crystal, symmetry, system, theory, remark, formation energy [eV per atom], observed
S4TaW, P2/m, -, r2SCAN+rVV10, doubtful: it includes the strain energy of another functional's geometry, -0.94, -
ZnSiN2 (zinc silicon nitride), P-6m2, -, WC, doubtful: it includes the strain energy of another functional's geometry, 0.33, -
Hf4O7Te, Pmm2, -, MACE-MPA-0 (machine-learned potential), -, -3.24, -
MnNiP, Pnma, -, LDA, -, -0.61, -
HfSe2 (hafnium diselenide), -, two-dimensional structure, SevenNet-0 (machine-learned potential), -, -1.36, -
In3P2Sb, I-4m2, -, SevenNet-l3i5 (machine-learned potential), -, -0.17, -
BInN2, P3m1, -, rev-vdW-DF2, -, 0.45, -
ordered ScTa0.5Nb0.5O4, C2, -, PBEsol, -, -3.20, -
COSc2, P-6m2, -, PBEsol, -, -1.90, -
chernovite (yttrium arsenate), -, -, r2SCAN, doubtful: it includes the strain energy of another functional's geometry, -2.65, -
Ge2NiPt5Si2, Cm, -, PBE, doubtful: it includes the strain energy of another functional's geometry, -0.47, -
CaGa3H3Sn3Sr2, R3, -, PBEsol, -, -0.49, -
As2Ba2O5, P2_1/c, -, SevenNet-l3i5 (machine-learned potential), -, -2.06, -
NbSeTe, P3m1, -, r2SCAN, doubtful: it includes the strain energy of another functional's geometry, -0.72, -
CdHfIn2O6, P-6m2, -, r2SCAN+D3(BJ), -, -2.03, -
AgHf2, I4/mmm, -, r2SCAN+SOC, -, -0.11, -
CoCu, P-6m2, -, revTPSS, doubtful: it includes the strain energy of another functional's geometry, 0.14, -
B2NP, P-3m1, -, PBEsol, -, 1.00, -
ZrS2 (zirconium disulfide), I4_1/amd, -, PET-MAD-S 1.6 (machine-learned potential), -, -1.71, ZrS2 (P-3m1): formation enthalpy = -135.3 kcal/mol (298 K)
spinel copper(II) gallate, Fd-3m, -, MACE-MPA-0 (machine-learned potential), -, -1.58, "formation enthalpy = -1228 kJ/mol, or -1.8182 eV/atom (298 K)"
ZnSnN2 (zinc tin nitride), P-6m2, -, PBE+D3, doubtful: it includes the strain energy of another functional's geometry, 0.66, -
ClK4P, R-3m, -, PBEsol, -, -0.76, -
Ru2NiCu3, P-3m1, -, MACE-MPA-0 (machine-learned potential), -, 0.16, -
ordered PdGe0.5Si0.5, Pmn2_1, -, PET-OMat-S (machine-learned potential), -, -0.48, -
Sn5SbAs6, Cm, -, LDA, -, 0.02, -
ordered IrGe0.125Si0.875, R3, -, rSCAN, doubtful: it includes the strain energy of another functional's geometry, -0.53, -
ordered InSbSe1.5Te1.5, Imm2, -, PET-MAD-S 1.6 (machine-learned potential), -, -0.20, -
Ba2Te4Zr, I4/mmm, -, PBEsol, -, -1.28, -
PSTiW, P-6m2, -, PBEsol, -, -0.60, -
CaHLiO4Si, P2_1, -, PBE+D3(BJ), doubtful: it includes the strain energy of another functional's geometry, -2.57, -
Si4Ti2WZr, Pmm2, -, r2SCAN+rVV10, doubtful: it includes the strain energy of another functional's geometry, -0.37, -
Al8EuIr4, I4/mmm, -, PBE+U, -, -0.69, -